Simulation summary

- TiAl2 (space group Cmmm), Ag substituting for Ti, 12.5% Ag: mBEEF electronic density of states near the Fermi level (within about 0.4 eV) 0.431 states/eV per atom
- Co$_{8}$NiB$_{2}$Si$_{4}$ (space group I-42m), neutral antisite cobalt on the boron sublattice, 30-site supercell: DFT (PBEsol) electronic density of states near the Fermi level (within about 0.4 eV) 0.924 states/eV per atom, degree of spin polarisation around E$_{F}$ -15.94 %, total spin magnetic moment of the cell 6.8 μ_B, largest local magnetic moment (spin contribution) 1.464 μ_B
- Pt$_{2}$AuSn$_{4}$ (space group R-3m), indium atom occupying a tin lattice site (6-fold site), 1 of 16 replaced: DFT (PBEsol) electronic density of states near the Fermi level (within about 0.4 eV) 0.338 states/eV per atom
- Y$_{3}$Pd$_{4}$Ga$_{4}$ (space group C2/m), cadmium atom occupying a gallium lattice site, 1 of 12 replaced: r2SCAN meta-GGA electronic density of states near the Fermi level (within about 0.4 eV) 0.521 states/eV per atom
- D019 MoCo3 (space group P63/mmc): DFT-LDA electronic density of states near the Fermi level (within about 0.4 eV) 1.016 states/eV per atom, degree of spin polarisation around E$_{F}$ -1.68 %, largest local magnetic moment (spin contribution) 0.193 μ_B
- V3Ni (space group Pm-3n), Ti substituting for Ni, 1 in 8: r2SCAN meta-GGA electronic density of states near the Fermi level (within about 0.4 eV) 1.169 states/eV per atom
- Ru$_{3}$Co$_{4}$Cu (space group Cm): DFT (PBEsol) electronic density of states near the Fermi level (within about 0.4 eV) 1.149 states/eV per atom, degree of spin polarisation around E$_{F}$ -14.96 %, largest local magnetic moment (spin contribution) 1.556 μ_B
- Ta$_{2}$Si (space group Pnma), neutral vacant tantalum site (9-fold site), 24-site supercell: HISS electronic density of states near the Fermi level (within about 0.4 eV) 0.283 states/eV per atom
- La$_{2}$Ir$_{4}$GaAs$_{3}$ (space group P-4m2), neutral antisite iridium on the lanthanum sublattice, 30-site supercell: DFT (PBEsol) electronic density of states near the Fermi level (within about 0.4 eV) 0.517 states/eV per atom
- Ba$_{3}$Ta$_{4}$O$_{12}$ (space group Im-3m), sulfur atom occupying an oxygen lattice site, 4.17% S-doped: r2SCAN meta-GGA electronic density of states near the Fermi level (within about 0.4 eV) 0.186 states/eV per atom
- PdNb2Se6 (space group C2/m), As substituting for Se (site 2 of 3), 1 in 30: rev-vdW-DF2 electronic density of states near the Fermi level (within about 0.4 eV) 0.272 states/eV per atom
- Mo$_{15}$Si$_{2}$Sb$_{10}$ (space group C2/m), distant pair: optB88-vdW electronic density of states near the Fermi level (within about 0.4 eV) 0.591 states/eV per atom